## Ru$_6$Ge$_2$Si (P-6, hexagonal)
r2SCAN results
ab-plane electron-phonon resistivity at 300 K: 222.0 micro-ohm cm
ρ$_{ph}$(300 K) along c: 87.13 micro-ohm cm
λ$_{ep}$: 0.717
mean free path l$_e$ of conduction electrons at 300 K: 1.791 nm